Calculated properties

* CaSn3PbS5 [Imm2]: r2SCAN electron effective mass m* 0.22 mₑ
* Nb4Co4Ga2BiSb [I-4]: vdW-DF2 (remark: doubtful) electron effective mass m* 0.31 mₑ
* YHOSe [P21/m]: r2SCAN electron effective mass m* 1.51 mₑ
* Sr3BaS4 [Cmmm]: LDA (remark: doubtful) electron effective mass m* 0.38 mₑ
* SrV2PdS8 [P-3]: r2SCAN electron effective mass m* 0.75 mₑ
* Na2TiCl6 (sodium hexachlorotitanate) [P-3m1]: LDA (remark: doubtful) electron effective mass m* 1.41 mₑ
* MgGa2SnN4 [Pmm2]: HISS electron effective mass m* 0.22 mₑ
* Mg3PBr3 [Pm]: vdW-DF2 electron effective mass m* 0.26 mₑ